First-principles data

compound  system  functional  remark  log10 of the net rate per site in s⁻¹, ignoring competing reactions (150 °C)  log10 of the net rate per site in s⁻¹, ignoring competing reactions (250 °C)  log10 of the net rate per site in s⁻¹, ignoring competing reactions (350 °C)
a-SiO2 with a surface OH coverage of 4.1 per nm²  reaction O-H* + HfCp2Cl2 → O-Hf(C5H5)2Cl* + HCl (HfCp2Cl2 = dichlorobis(cyclopentadienyl)hafnium) at a full inhibitor layer of acetic acid (bound by AcOH + OH* → C2H3O2* + H2O; 3.4 per nm²), 1.45 nm² cell, gas at 10 Pa  transition-state theory on HSE06-D3(BJ)//r²SCAN+rVV10  not checked against measurements; a spectator ligand has slipped on or left its metal; an unconfirmed saddle; one patch of a glass that a learned potential made; the slab has a lower form; with estimated vibrations  -26.1  -21.8  -18.8